* Cr1 O8 Pa2 Zn1 (space group C2/m, #12): r2SCAN meta-GGA calculated least direct gap 0.66 eV, calculated band gap with spin-orbit coupling 0.62 eV
* Ir1 Nb3 O24 P6 (space group R3, #146): r2SCAN meta-GGA elastic constant (C11) 127 GPa, elastic constant (C12) 23.6 GPa, elastic constant (C13) 47.9 GPa, elastic constant (C33) 76.7 GPa, elastic constant (C44) 57.1 GPa, elastic constant (C14) -12.7 GPa
* Au2 Ca1 Ga2 Zn1 (space group P-3m1, #164): r2SCAN meta-GGA electrons per atom (filled shells, Au 5d) 9.6, band centre from the Fermi level (filled shells, Au 5d) -5.38 eV, electrons per atom (filled shells, Zn 3d) 10, band centre from the Fermi level (filled shells, Zn 3d) -7.85 eV, electrons per atom (filled shells, Ga 4s) 1.5, band centre from the Fermi level (filled shells, Ga 4s) -6.59 eV
* Tl2Pb3NpSe6 (space group C2/m): r2SCAN+rVV10 nearest neighbours (Np–Se) 2.83 Å, nearest neighbours (Pb–Se) 2.94 Å, nearest neighbours (Tl–Se) 3.16 Å